Relaxed structures from a DFT study of the aqueous cleavage of the Si-N bond of SiCl(OH)2-NHSiH3 (a cluster model of nitride with leftover Cl) by HF with H3PO4; 3 further explicit waters, its parts already together

They can include metastable forms and fragments. Learned potentials proposed many of the starting structures.

The reactants' complex (1 Cl, 1 F, 16 H, 1 N, 9 O, 1 P and 2 Si atoms, singlet), relaxed in B3LYP-D4 in a continuum of water:
31
pbc="F F F"
O 1.414 -0.881 -1.08
Si -0.02 -1.309 -1.716
O -1.26 -0.944 -0.705
Cl -0.072 -3.375 -1.98
N -0.168 -0.512 -3.202
Si 0.859 0.734 -3.858
F 0.894 -2.141 2.42
O -0.901 1.359 0.526
P 0.182 1.256 1.66
O 0.937 2.614 1.675
O 1.09 0.073 1.425
O -0.527 1.232 3.04
O -1.665 -2.356 1.49
O 2.385 3.096 -0.393
O -2.438 -0.419 3.279
H 3.236 2.629 -0.353
H -1.455 -1.543 0.077
H -0.95 -0.788 -3.799
H 1.037 1.84 -2.885
H 0.194 1.248 -5.078
H 2.207 0.223 -4.212
H -1.314 0.561 3.141
H -1.112 0.5 0.046
H 1.947 2.748 -1.188
H 1.407 -0.524 -0.155
H 0.978 -1.217 2.041
H -2.099 -3.222 1.446
H 1.524 2.799 0.856
H -0.764 -2.516 1.845
H -3.278 -0.018 3.005
H -2.269 -1.149 2.633

The products' complex (1 Cl, 1 F, 16 H, 1 N, 9 O, 1 P and 2 Si atoms, singlet), relaxed in B3LYP-D4 in a continuum of water:
31
pbc="F F F"
O 1.762 0.436 3.388
Si 1.446 1.838 2.678
O 0.379 1.783 1.471
Cl 0.885 3.214 4.106
N 1.138 0.895 -1.216
Si 2.742 1.296 -1.973
F 2.797 2.457 2.064
O 0.579 -1.727 -0.1
P -0.23 -1.641 1.3
O -1.176 -2.903 1.317
O 0.718 -1.748 2.458
O -1.021 -0.357 1.183
O -2.707 -0.151 -0.909
O -1.176 1.227 -2.731
O -2.902 -2.888 -0.648
H 1.369 -0.429 3.033
H -3.505 0.333 -0.645
H 0.951 1.437 -0.35
H 3.767 0.973 -0.963
H 2.845 0.45 -3.177
H 2.694 2.735 -2.292
H 0.312 1.062 -1.854
H -3.793 -3.155 -0.373
H -2.963 -1.918 -0.83
H -0.239 0.978 1.393
H 1.198 -2.474 -0.164
H -2.116 -0.15 -0.11
H -1.791 0.724 -2.141
H -1.163 0.733 -3.566
H -1.863 -2.931 0.57
H 1.064 -0.1 -0.92

An intermediate (1 Cl, 1 F, 16 H, 1 N, 9 O, 1 P and 2 Si atoms, singlet), relaxed in B3LYP-D4 in a continuum of water:
31
pbc="F F F"
O 1.615 -1.011 -0.498
Si 2.102 0.16 0.54
O 1.381 1.669 0.6
Cl 3.64 0.903 -0.928
N 0.826 -0.359 1.93
Si 0.687 0.721 3.38
F 3.287 -0.201 1.596
O -0.485 -2.543 -0.06
P -1.75 -1.744 -0.214
O -1.833 -0.503 0.65
O -2.001 -1.383 -1.743
O -3.046 -2.601 0.158
O -0.985 1.965 -2.584
O -1.215 1.824 -0.058
O 0.259 -0.449 -2.826
H 0.868 -1.636 -0.255
H 1.822 2.357 0.077
H -0.125 -0.442 1.516
H -0.345 1.725 3.068
H 0.272 -0.134 4.514
H 2.001 1.336 3.641
H -3.088 -3.472 -0.273
H 1.059 -1.313 2.231
H -1.528 0.859 0.194
H -1.183 1.892 -1.093
H -0.51 1.124 -2.799
H -1.831 1.917 -3.058
H -1.175 -1.077 -2.22
H -0.262 1.87 0.239
H 0.904 -0.614 -2.097
H 0.639 -0.84 -3.627

An intermediate (1 Cl, 1 F, 16 H, 1 N, 9 O, 1 P and 2 Si atoms, singlet), relaxed in B3LYP-D4 in a continuum of water:
31
pbc="F F F"
O -1.475 -1.82 0.222
Si -1.45 -0.194 0.358
O -1.634 0.665 1.758
Cl -3.843 -0.264 0.231
N -1.534 0.702 -1.249
Si -1.132 -0.299 -2.728
F 2.542 1.445 -2.16
O 0.264 0.03 0.33
P 1.717 -0.121 0.81
O 1.825 -1.429 1.676
O 2.674 -0.133 -0.346
O 2.073 1.041 1.783
O 0.26 1.552 3.509
O 0.772 -3.43 0.337
O 0.297 2.802 -1.302
H -0.627 -2.322 0.231
H -2.553 0.773 2.048
H -0.859 1.517 -1.229
H 0.149 -0.968 -2.45
H -2.245 -1.247 -2.908
H -1.032 0.663 -3.842
H 1.123 2.414 -1.66
H 0.301 0.969 4.283
H -2.469 1.11 -1.375
H 2.603 0.771 -1.397
H -0.503 1.226 2.971
H 0.598 -4.272 0.789
H 1.499 -2.258 1.211
H 1.387 1.246 2.522
H 0.046 3.492 -1.935
H 1.227 -3.662 -0.489

An intermediate (1 Cl, 1 F, 16 H, 1 N, 9 O, 1 P and 2 Si atoms, singlet), relaxed in B3LYP-D4 in a continuum of water:
31
pbc="F F F"
O 2.162 1.009 1.228
Si 0.505 0.525 1.248
O 0.006 1.763 0.083
Cl 0.008 1.958 2.987
N -1.378 -0.06 1.269
Si -1.773 -1.641 2.052
F 0.783 -0.709 2.369
O 0.162 -1.515 -2.4
P 1.104 -0.625 -1.569
O 2.516 -1.198 -1.812
O 1.035 0.858 -2.063
O 0.739 -0.642 -0.087
O -2.256 -0.893 -2.244
O 4.08 -0.349 -0.035
O -2.274 1.69 -1.49
H 3.421 0.155 0.527
H -1.506 1.809 -0.883
H -1.704 -0.081 0.295
H -3.2 -1.896 1.743
H -0.937 -2.694 1.452
H -1.595 -1.502 3.508
H -1.93 0.687 1.707
H -2.713 -0.969 -3.096
H -3.052 1.948 -0.971
H 2.459 1.415 2.054
H 0.65 1.437 -1.313
H -0.865 -1.258 -2.363
H 4.412 -1.067 0.527
H 3.227 -0.883 -1.103
H -2.311 0.07 -1.986
H 0.226 2.661 0.37

An intermediate (1 Cl, 1 F, 16 H, 1 N, 9 O, 1 P and 2 Si atoms, singlet), relaxed in B3LYP-D4 in a continuum of water:
31
pbc="F F F"
O 0.607 -0.456 2.372
Si -0.77 0.412 2.017
O -2.227 -0.098 2.607
Cl -0.375 1.637 4.003
N -0.634 1.905 1.099
Si -1.805 2.32 -0.156
F 1.316 -0.971 -3.706
O 0.34 -2.435 0.288
P -0.379 -1.305 -0.578
O 0.643 -0.548 -1.391
O -1.477 -1.958 -1.458
O -1.111 -0.484 0.477
O -0.845 -2.718 -3.807
O 3.047 0.632 1.683
O 1.688 1.564 -0.244
H 0.712 -1.294 1.885
H -2.432 0.241 3.491
H -0.454 2.706 1.709
H -1.842 3.8 -0.219
H -1.375 1.786 -1.467
H -3.16 1.806 0.153
H 1.05 -0.794 -2.763
H 1.057 -2.919 -0.158
H 1.422 0.751 -0.78
H -1.211 -2.293 -2.399
H -0.026 -2.216 -3.997
H -0.589 -3.654 -3.844
H 3.399 1.303 2.289
H 2.258 0.247 2.135
H 0.826 1.797 0.271
H 2.347 1.236 0.491

An intermediate (1 Cl, 1 F, 16 H, 1 N, 9 O, 1 P and 2 Si atoms, singlet), relaxed in B3LYP-D4 in a continuum of water:
31
pbc="F F F"
O 1.635 -0.862 -0.702
Si 2.198 0.251 0.369
O 1.365 1.639 0.744
Cl 3.366 1.285 -1.251
N 1.258 -0.597 1.875
Si 0.914 0.405 3.344
F 3.584 -0.069 1.161
O -0.537 -2.126 0.18
P -1.897 -1.68 -0.249
O -2.463 -0.469 0.537
O -1.976 -1.396 -1.791
O -3.029 -2.753 0.022
O -1.12 2.217 -2.421
O 0.1 -0.232 -2.851
O -1.393 1.763 0.234
H 0.881 -1.438 -0.403
H 1.628 2.432 0.25
H 0.377 -1.014 1.522
H -0.296 1.199 3.074
H 0.678 -0.544 4.454
H 2.099 1.238 3.619
H -2.841 -3.643 -0.323
H 1.813 -1.418 2.151
H -1.985 0.467 0.405
H 0.416 -0.565 -3.705
H -0.675 1.38 -2.686
H -1.958 2.225 -2.91
H -1.157 -0.978 -2.222
H 0.821 -0.399 -2.196
H -0.452 1.724 0.511
H -1.353 1.962 -0.739
